Calculated properties

Crystal; System; Method; Remark; Result
non-crystalline Al₂O₃ with 7.2 surface OH groups per square nanometer; "reaction MoCl5 → MoCl4* + Cl* at a full inhibitor layer of butyl(dimethylamino)dimethylsilane (bound by SiMe2(nBu)(NMe2) + H* → SiC6H15* + C2H7N; 2.7 per nm²), less one molecule per cell,, lateral cell area: 1.11 nm²"; r2SCAN+rVV10; "an unconfirmed saddle; one patch of a glass that a learned potential made; the reference layer relaxed to a lower form; the slab has a lower form"; "QTAIM charge of the reacting Al atom at the transition state 2.59 e; QTAIM charge of the reacting O atom at the transition state -1.36 e; QTAIM charge of the reacting Mo atom at the transition state 2.10 e; QTAIM charge of the reacting Cl atom at the transition state -0.69 e"
AlN(101̄0) with each topmost Al capped by one OH and each topmost N by one H; etch step *Al + *OH + HCl(g) → *Al-Cl + H2O(g) (HCl turning OH into H2O), periodic slab with a lateral area of 0.93 nm²; r2SCAN+rVV10; "the saddle covers only a later part of the step; the surface is metastable, as it has a lower form; charges from the smooth valence density"; "AIM atomic charge of the reacting Al at the TS geometry 2.42 e; AIM atomic charge of the reacting O at the TS geometry -1.39 e; AIM atomic charge of the reacting Cl at the TS geometry -0.82 e; AIM atomic charge of the reacting H at the TS geometry 0.66 e"
α-cristobalite SiO2(101) with 4.9 single silanols per nm²; "reaction O-AlEt2* + H2O + H2O → O-AlEt(OH)* + C2H6 + H2O (co-reactant's ligand exchange; following O-H* + AlEt3 → O-AlEt2* + C2H6; the grafted Al is bonded to one O and one OH of the surface), 1.63 nm² cell"; r2SCAN+rVV10; -; "qB(reacting Al, TS) 2.48 e; qB(reacting C, TS) -0.69 e"